When AgTaS3 (phase not stated) is measured, the density is 6.82 g/cm³ (orthorhombic, layered). Calculations on AgTaS3 (P2_1/m) with r2SCAN+rVV10 yield a convex hull distance ΔE_hull of 54 meV/atom, a crystal binding energy relative to isolated atoms of 4.91 eV atom⁻¹, a crystal density of 6.61 g/cc and a formation energy E_f calculated with spin–orbit coupling (SOC) of -0.757 eV atom⁻¹. With DFT-r2SCAN, we obtain for Rh5InGa4 (P4/mmm) a first-neighbor distance r(Rh–Ga) of 2.55 angstrom and a first-neighbor distance r(Rh–In) of 2.84 angstrom. Calculations on Sr3TeO6 (P2_1/c) with DFT-r2SCAN yield a bulk-to-shear modulus ratio of 2.09, a longitudinal acoustic velocity of 5.83 km/s, a transverse wave speed c_T of 3.15 km/s, a Debye sound velocity v_D of 3.52 km/s, a θ_Debye of 426 K and a glass limit of κ_lat of 1.1 W m⁻¹ K⁻¹. With DFT-r2SCAN, we obtain for Hf5Rh6In (Immm) a density of electronic states at ε_F of 0.59 per eV per atom. Calculations on Ti2SnN (R3m) with DFT-r2SCAN yield a CIELAB lightness L* of 76, a CIELAB a* of 0.00, a b* coordinate in CIELAB colour space of 2 and a chroma C* of 2. With DFT-r2SCAN, we obtain for CaNi2In2 (C2/m) a CIELAB lightness L* of 80, a CIELAB a* of 2, a b* coordinate in CIELAB colour space of 8 and a chroma C* of 8. Calculations on HfZrSnC (P63mc) with DFT-r2SCAN yield a tin 5p band centre (filled states only, Fermi level at zero) of -3.20 eV, a number of 2p electrons per carbon atom in filled states of 3.3 and a carbon 2p band centre (filled states only, Fermi level at zero) of -3.71 eV. Calculations on MgPbAt4 (C2/m) with r2SCAN+rVV10 yield a first-neighbor distance r(Mg–At) of 3.04 angstrom and a first-neighbor distance r(Pb–At) of 3.28 angstrom.